Computed values

BAs (F-43m) with a substitutional magnesium concentration of 1.1×10²¹ cm⁻³ (3.12% of the boron sublattice), periodic charge-neutral doping, pristine r2SCAN lattice constants, SOC not included / HSE06 on r²SCAN geometries (remark: not checked against measurements) / unfolded-band spectral weight at k<sub>F</sub> 64 % / contribution of magnesium orbitals to the band on the Fermi surface (FS) 2.8 % / replaced-atom character of the undoped band at the Fermi surface 1.4 %
C_N-doped cubic BN (F-43m) at 6.25% N-site occupancy (5.3×10^21 cm^-3), periodic charge-neutral doping, pristine r2SCAN lattice constants, SOC not included / HSE06 on r²SCAN geometries (remark: not checked against measurements) / unfolded-band spectral weight at k<sub>F</sub> 64 % / contribution of carbon orbitals to the band on the Fermi surface (FS) 18 % / replaced-atom character of the undoped band at the Fermi surface 5.1 %